Computed values

Crystal, Symmetry, Case, Functional, Remark, Result, lab value
Si(100)-2×1 with the dangling bond of every dimer atom saturated by one H, -, "etch step H(g) → H (on the site's neighbour Si), with the surface's Si-Si parted (the first reaction of H• near the Si-Si back bond of (*Si)2(*SiH)SiH; biaxially strained by +2%), supercell cross-section 1.23 nm²", r²SCAN+rVV10, this method missed its lab check on barriers; another bond may react more easily; no saddle was found; semilocal DFT tends to lower or remove radicals' barriers, kinetic barrier from the starting point of the reaction pathway 0.00 eV, -
B incorporated on the Si sublattice where Si-terminated NiSi2(111) meets Ta-terminated WC-type TaN(0001) in a coincidence lattice, -, "Γ = 1/0.88 atoms/nm², 7:12 interface supercell, twisted by 10.9°, TaN lattice strained -1% and -1%", RPBE, "the same calculation in r2SCAN missed its lab check; an idealized interface, with no sites tried inside the TaN; the conductor would break within itself first", "change in Griffith work of interfacial separation per solute atom (Rice-Wang, negative if embrittling), solute on the NiSi2 fracture surface 0.74 eV", -
BN, "F-43m, cubic", "complex of N-site C and a vacant N site, ground-state configuration along the migration path", r2SCAN, not checked against measurements, defect relaxation volume for q = 0 0.9 Å3, -
inward diffusion of C at the W(100) surface, -, "1.2 C atoms/nm², from its most stable site on the surface to that up to 2.15 Å deep", BEEF-vdW + harmonic transition-state theory on rescaled rev-vdW-DF2 geometries and vibrations, the same calculation in rev-vdW-DF2 missed its lab check, decimal logarithm of the rate constant k in reciprocal seconds at 200 °C -15.3; decimal logarithm of the rate constant k in reciprocal seconds at 300 °C -10.3; decimal logarithm of the rate constant k in reciprocal seconds at 400 °C -6.8, -
Ga interstitial in a-W2C, -, "starting positions at the largest voids, after relaxation, mean over sites", RPBE on r²SCAN geometries, the same calculation in r2SCAN missed its lab check; a learned potential made the glass; other atoms move most in some hops; single hops understate the barrier to diffusion, lowest barrier for a single hop 2.22 eV, -
monoclinic HfO2, "P2_1/c, monoclinic", "complex of O-site S and Hf-site W, charge -1, spin 3/2, on the O site with 3 Hf at a mean 2.08 Å, about C1 symmetry, nucleus: O with 3 Hf at 2.04 to 2.11 Å, 3.0 Å from the atom with the most spin", r²SCAN on HSE06 geometries, -, oxygen-17 quadrupole coupling constant (QCC) 2.49 MHz; net spin within the atom's Voronoi cell 0.040 electrons, -
MoSi2, "I4/mmm, tetragonal", "Nb diffusing by the vacancy mechanism, Mo sublattice, paired with V_Mo, rich limits at the elemental references or the onset of spontaneous vacancy formation, other compounds not considered", optB86b-vdW on r²SCAN geometries, the same calculation in r2SCAN missed its lab check; may not be converged with the cell's size; a structure wasn't relaxed in its final electronic state; an upper bound; diffusion in real samples may be far faster, "activation energy of diffusion with equilibrium vacancies, Mo-rich 9.56 eV; activation energy of diffusion with equilibrium vacancies, Si-rich 8.18 eV", -
"Au/Al(111) (single adatom, 3% biaxial compression)", -, -, transition-state theory on RPBE with r²SCAN+rVV10's prefactor, "not checked against measurements; the prefactor is assumed, and may be tenfold off", single-path rate of place exchange between adatom and surface atom at 25 °C 440 s⁻¹; single-path rate of place exchange between adatom and surface atom at 100 °C 35000 s⁻¹; single-path rate of place exchange between adatom and surface atom at 250 °C 5.2e+06 s⁻¹; single-path rate of place exchange between adatom and surface atom at 400 °C 8.2e+07 s⁻¹, -
bare TiC(100), -, "ordered monolayer of the thiol C8H18S (R-SH → RS* + ½ H2, R = octyl)", r²SCAN+rVV10 on rev-vdW-DF2 geometries, "not checked against measurements; a small difference, which magnifies errors", energy change per molecule added on taking the packing density from 3.57 to 4.29 per nm² (negative if energy is released) -0.2 eV; energy change per molecule added on taking the packing density from 4.29 to 5.36 per nm² (negative if energy is released) -1.0 eV, -
"AlN (wurtzite), Mg content 8.33% and Hf content 8.33% of cation sites", -, "-3% biaxially strained (0001) film, disorder represented by a single Al40Mg4Hf4N48 SQS, concerted polarization flip through the flat-layered hexagonal structure", r2SCAN, not checked against measurements, "energy barrier to polarisation reversal, ΔEb 561.9 meV per formula unit; energy of the switched state relative to the initial state, with the dopant sites unchanged 6.7 meV per formula unit; spontaneous polarization Ps (half the switched charge along c) 140.4 μC cm⁻²", -
adsorbed cyclo-CH2CH2CH2CH2CHCH on the (100) surface of iridium, -, -, optB88-vdW//rev-vdW-DF2, the same calculation in rev-vdW-DF2 missed its lab check on binding energies, adsorption free energy in the harmonic approximation at 200 °C and 10 Pa -0.47 eV; adsorption free energy in the harmonic approximation at 300 °C and 10 Pa -0.20 eV; adsorption free energy in the harmonic approximation at 400 °C and 10 Pa 0.07 eV, -
cyclo[CH2CH2CH2CHCH2CH2CHCH] adsorbed on Al/Cu-terminated θ-CuAl2(101), -, -, rev-vdW-DF2, -, net Bader charge of the adsorbate -0.68 e; work function shift on adsorption at 1 adsorbate per 1.41 nm² -0.25 eV; ω_max of the adsorbate (harmonic) 3050 cm⁻¹, -
zinc-blende GaP, -, "Ga-site Ti, total magnetization (μB): 1 for q = 0, 2 for q = -1", r2SCAN, this method missed its lab check, trap level Et − Ev (0/-) 1.27 eV; trap depth Ec − Et (0/-) 0.58 eV, "GaP (F-43m): defect level below the conduction band 0.5 eV (for Ti, acceptor, substitutional, DLTS and DLOS), defect level below the conduction band 0.5 eV (for Ti, acceptor)"
a-InZnO (In:Zn = 2:1), -, "O atom (bonded to 3 In and 1 Zn; 3.43 Å from the defect) at an O vacancy holding two H (charge +2; as one H on metal and a hydroxyl; the missing O was bonded to 3 In and 1 Zn; nearest metals In at 2.1 Å, In at 2.1 Å, In at 2.6 Å, Zn at 2.9 Å and In at 3.2 Å)", HSE06 on r²SCAN geometries, such values missed their lab check; a learned potential made the glass, ¹⁷O quadrupole coupling constant (C_Q) 2.99 MHz, -
amorphous Ga-Zn oxide (Ga:Zn = 2:1), -, "Ga atom (neighbours O at 1.83, 1.86 and 1.90 Å; H at 1.58 Å; nearest metal Ga at 3.10 Å; 1.58 Å from the defect) at an O vacancy holding two H (charge +2; as one H on metal and a hydroxyl; the missing O was bonded to 2 Ga and 2 Zn; nearest metals Ga at 1.7 Å, Ga at 2.3 Å, Zn at 2.4 Å, Zn at 2.5 Å and Ga at 3.5 Å)", LAK ΔSCF on r²SCAN geometries, "not checked against measurements; a learned potential made the glass; without the cell's charged background, about 0.2 eV higher per unit of positive charge", "EB(Ga 2p) − ⟨EB(Ga 2p, defect-free film)⟩ 0.21 eV", -
3-atom tantalum cluster adsorbed on θ-TaN(0001) whose next N sites are all filled by NH, -, "most stable structure found, including reactions with the surface", PBEsol, "the same calculation in r2SCAN+rVV10 missed its lab check; it reacts with the surface, and a lower structure may well be missing; an idealized termination", island binding energy per atom with respect to well-separated adatoms (> 0 if bound) 0.41 eV; energy per atom above the bulk-metal reference -0.43 eV, -
"SiH3N(CH3)2/RhSi(011) (MnP-type, b < a < c setting, Si-terminated) with 12.6 Si/nm² preadsorbed", -, cell cross-section 1.58 nm^2, rev-vdW-DF2, this method missed its lab check on clean surfaces; the search may have missed a lower arrangement of the layer, E_ads (negative if bound) -0.84 eV, -
Al(N(CH3)2)2F* decomposition to Al(N(CH3)2)F* and N(CH3)2* on the Al-terminated (10-11) surface of Ni2Al3, -, -, harmonic transition-state theory on rev-vdW-DF2, this method missed its lab check on barriers, "log10(k1/s⁻¹), forward step, T = 200 °C 4.4; log10(k1/s⁻¹), forward step, T = 300 °C 6.0; log10(k1/s⁻¹), forward step, T = 400 °C 7.2; log10 of the site-normalized backward rate constant in s⁻¹ at unit coverages, 300 °C 7.4; log10 of the reaction probability per gas-surface collision at 300 °C 0.0", -
post-reaction adduct of the vapor-phase protonolysis Sb(N(CH3)2)3 + HCOOH → Sb(N(CH3)2)2(HCOO) + HN(CH3)2, -, S = 0, ωB97X-D3(BJ), -, Sb–N separation for the bond that undergoes scission in the reaction 2.69 angstrom; MBO(Sb–N) for the bond broken during the reaction 0.16; H–O separation for the bond that undergoes scission in the reaction 2.73 angstrom; MBO(H–O) for the bond broken during the reaction 0.00; Sb–O distance (bond formed in the reaction) 2.09 angstrom; Mayer bond index of the Sb-O bond that the reaction creates 0.72, -
an As dangling bond (backed by two Ga and one As) with Se in place of the As near the interface of Al2O3 on As-terminated GaAs(001), -, "1.2 Å into the GaAs from interface 2, the lower As-terminated (001) face of GaAs against Al2O3", HISS, one site in one model; shallow levels aren't counted, "stable defect charge at EF − EV = 0, with EV that of GaAs 0.00 e; stable charge state at the CBM of GaAs -2 e", -
amorphous In-Ga oxide (In:Ga = 1:5), -, "O atom (bonded to 1 In and 3 Ga at 1.86 to 2.60 Å), defect-free, quenched sample 3", r²SCAN with semicore states, "such values missed their lab check; a learned potential made the glass; the sign means little, as η is near 1", ¹⁷O quadrupole coupling constant (C_Q) 3.43 MHz, -
"amorphous multicomponent oxide with In, Ga and Zn cations in a mole ratio of 5:1:3", -, "O atom (neighbours In at 2.02 Å (which has 4 O), In at 2.17 Å (6 O), In at 2.18 Å (6 O); 3.15 Å from the defect) at an O vacancy with one H 2.3 Å away (charge 0; as H on metal; the missing O was bonded to 3 In and 1 Zn; the metals nearest to the vacant site are In at 1.9 Å, In at 2.0 Å, In at 2.7 Å, Zn at 2.7 Å and In at 3.4 Å)", LAK on r²SCAN geometries, a learned potential made the glass; the structure isn't a minimum in HSE06; this form is never the stable one in HSE06, s-orbital spin population in the atom's PAW sphere 0.005 electrons; l = 1 projected spin population in the atom's PAW augmentation sphere 0.066 electrons, -
RuAl, "Pm-3m, cubic", "Y diffusing by the vacancy mechanism, on the Ru sublattice, in a pair with one Ru vacancy", r2SCAN, this method missed its lab check; an upper bound, Q at fixed vacancy concentration 1.93 eV, -
V_Si near the SiO2/Si0.75Ge0.25(001) interface (Si0.75Ge0.25 pseudomorphic to Si), -, "distance 3.5 Å into Si0.75Ge0.25 from interface 1, 1 Ge + 3 Si coordinated site, EF at VBM of Si0.75Ge0.25, elemental Si reference", HISS, one site in one model; a nearby site is lower; a lower state of another sort isn't counted; includes a wider rearrangement of the stack; not converged with the cell's size; not checked against measurements, defect formation energy in charge state -1 5.04 eV, -
LaCl3(10-10) surface, -, "ligand transfer Cl* + Zn(C2H5)2 → C2H5* + ZnCl(C2H5), which hands C2H5 to a top La atom (originally bonded to 8 Cl), 1.96 nm^2 surface supercell", rev-vdW-DF2//r²SCAN+rVV10, r2SCAN+rVV10 missed its lab check on barriers; a lower path may exist, "ΔE‡ relative to the adsorbed state 1.32 eV; saddle-point energy relative to the separated reactants 0.59 eV; energy barrier of the back reaction from the adsorbed products 0.43 eV; overall activation energy with desorption included, taken as the largest climb from any state to a later one 1.73 eV", -
hexagonal La2O3, "P-3m1, trigonal", "complex of La-site Ge and La-site Si, charge -1, spin 1/2, about C1 symmetry, nucleus: Ge with 2 O at 1.91 to 1.95 Å, part of the defect and with the most spin", PBEsol on HSE06 geometries, this charge is never the stable one, ⁷³Ge quadrupolar coupling constant -40.5 MHz; net spin within the atom's Voronoi cell 0.458 electrons, -
α-cristobalite SiO2(101) surface with a single-silanol density of 4.9 nm⁻², -, "reaction O-H* + CrO2Cl2 → O-CrO2Cl* + HCl (first ligand exchange), periodic surface cell, 1.63 nm²", ωB97M-V//r²SCAN+rVV10, not checked against measurements, "energy of adsorption before reaction, with negative values for bound states -0.41 eV; reaction energy from separated reactants to separated products -0.01 eV; E(adsorbed products) − E(separated reactants), before desorption -0.24 eV; energy needed to release the adsorbed product into the gas phase 0.23 eV", -
gaseous CF3SO3H, -, name: trifluoromethanesulfonic acid, binary-encounter-Bethe (BEB) theory on G0W0 levels//ωB97X-D3(BJ), not checked against measurements, Maxwellian electron-impact ionization rate coefficient at Te = 2 eV 4.5e-17 m³/s; Maxwellian electron-impact ionization rate coefficient at Te = 3 eV 6.5e-16 m³/s; Maxwellian electron-impact ionization rate coefficient at Te = 5 eV 6.7e-15 m³/s; Maxwellian electron-impact ionization rate coefficient at Te = 10 eV 5.1e-14 m³/s, -
"hydroxylated monoclinic ZrO2(-111), with 4.5 bridging OH per nm²", -, "reaction O-H* + Si2Cl6 → O-Si(SiCl3)Cl2* + HCl (first ligand exchange; SiCl3 = trichlorosilyl), 1.33 nm² cell", r²SCAN+rVV10, the saddle covers only part of the step; so low a frequency is only rough, lower bound for the imaginary frequency ν‡ at the saddle point 138 cm⁻¹, -
ZrC, "Fm-3m, cubic", Ag in an interstitial position, PBEsol on r²SCAN geometries, not checked against measurements; it pushes an atom of C off its site, E_sol(Ag) vs. bulk Ag 6.90 eV, -
amorphous In-Ga-Zn oxide (In:Ga:Zn = 2:3:1), -, "Zn atom (bonded to 5 O at 1.86 to 2.22 Å), defect-free, quenched sample 7", LAK on r²SCAN geometries, such values missed their lab check; a learned potential made the glass, C_Q(⁶⁷Zn) -31.8 MHz, -
gas-phase protolysis Ta(N(CH3)2)5 + CH3CH(CH3)OH → Ta(CH3CH(CH3)O)(N(CH3)2)4 + HN(CH3)2, -, -, r²SCAN-D4//ωB97X-D3(BJ), the same calculation in ωB97M-V missed its lab check on activation energies, activation enthalpy at 298 K relative to the separated reactants on the singlet surface -30.7 kJ/mol, -